With DFT-LDA, we obtain for CsCl-type MoTa (m/n superlattice, m = 1, n = 1) a mean density of states in a window of roughly ±0.4 eV centred on EF of 0.634 states/eV per atom, a directionally averaged bare plasma frequency of 8.236 eV and a bulk resistivity × MFP, directional mean of 6.619 10⁻¹⁶ Ω m².
Calculations on NiCoSi2Ge2 [P4mm, no. 99] (m/n superlattice, m = 1, n = 1) with rSCAN yield a mean density of states in a window of roughly ±0.4 eV centred on EF of 0.210 states/eV per atom.
With GGA-PBEsol, we obtain for Al4WTi [F-43m, no. 216] a mean density of states in a window of roughly ±0.4 eV centred on EF of 0.714 states/eV per atom.
Calculations on MoNbSe2S2 [P-6m2, no. 187] (m/n superlattice, m = 2, n = 2) with GFN1-xTB (tight binding) yield a mean density of states in a window of roughly ±0.4 eV centred on EF of 0.581 states/eV per atom and a frequency of the highest optical mode at Γ in the computed cell of 340.2 cm^-1.
With PBE+D3(BJ), we obtain for In2CuNaI8 [P3m1, no. 156] (m/n superlattice, m = 1, n = 1) a mean density of states in a window of roughly ±0.4 eV centred on EF of 0.747 states/eV per atom, a spin polarisation near the Fermi level of -3.67 % and a largest single-site spin moment (m_max) of 0.098 Bohr magnetons.
With SCAN, we obtain for rock-salt AlAs [Fm-3m] a mean density of states in a window of roughly ±0.4 eV centred on EF of 0.355 states/eV per atom.
With PBE+D3(BJ), we obtain for TaMoS4 [P-6m2, no. 187] a mean density of states in a window of roughly ±0.4 eV centred on EF of 0.327 states/eV per atom.
With vdW-DF-cx, we obtain for ZrHfCN [P3m1, no. 156] a mean density of states in a window of roughly ±0.4 eV centred on EF of 0.322 states/eV per atom.
Calculations on AgAl [Pmma, no. 51] (m/n superlattice, m = 1, n = 1) with WC yield a mean density of states in a window of roughly ±0.4 eV centred on EF of 0.267 states/eV per atom.
Calculations on Co2CrTiSb2 [R3m, no. 160] with GGA-PBEsol yield a mean density of states in a window of roughly ±0.4 eV centred on EF of 0.540 states/eV per atom, a spin polarisation near the Fermi level of 93.37 % and a largest single-site spin moment (m_max) of 2.431 Bohr magnetons.
With GGA-PBEsol, we obtain for Ti2Hf2CN [I-4m2, no. 119] (m/n superlattice, m = 1, n = 1) a mean density of states in a window of roughly ±0.4 eV centred on EF of 0.551 states/eV per atom.
Calculations on VScSiGe [Pm, no. 6] (m/n superlattice, m = 1, n = 1) with DFT-LDA yield a mean density of states in a window of roughly ±0.4 eV centred on EF of 0.614 states/eV per atom.